First-principles data

crystal & space group & case & functional & remark & result \\
\hline
θ-alumina & C2/m, #12 & F(O)–F(O), charge +1, spin 1/2, on the O site with 3 Al at a mean 1.83 Å and the O site with 3 Al at a mean 1.79 Å, about C1 symmetry, nucleus: O with 4 Al at 1.76 to 1.98 Å, 1.76 Å from the atom with the most spin & r²SCAN on HSE06 geometries & this charge is never the stable one & ¹⁷O NQCC -0.62 MHz; spin density integrated over the atom's Voronoi cell 0.047 electrons \\
baddeleyite-type hafnium oxide & - & point defect Pb(Hf), charge +1, spin 1/2, about C1 symmetry, nucleus: O with 3 Hf at 2.05 to 2.13 Å, 2.66 Å from the atom with the most spin & PBEsol on HSE06 geometries & the sign means little, as η is near 1 & ¹⁷O NQCC 0.77 MHz \\